DFT results

Ru diffusion along the Rh(111)/Al-terminated α-Al2O3(0001) coincidence interface (3:1 coincidence cell, rotation angle 30°, Al2O3 strained by -2.2% and -2.2%) was studied in r2SCAN (remark: this method missed its lab check; an idealized interface; not relaxed in its magnetic state; the cell's two interfaces act on each other across the thin layer), where its migration barrier of the Ru_Rh–V_Rh complex in the [-101] direction equals 2.10 eV and its migration barrier of the Ru_Rh–V_Rh complex in the [1-21] direction equals 2.10 eV.